DFT results

N absorbed interstitially just under the (100) surface of Cu, N in its lowest-energy position at depths up to 2.15 Å, 1.7 atoms nm⁻² / RPBE on rescaled rev-vdW-DF2 geometries (remark: the same calculation in rev-vdW-DF2 missed its lab check on pure metals) / absorption energy (N taken from gaseous NH3 minus 3/2 H2, negative if exothermic): 3.50 eV / energy relative to N on the surface: 1.72 eV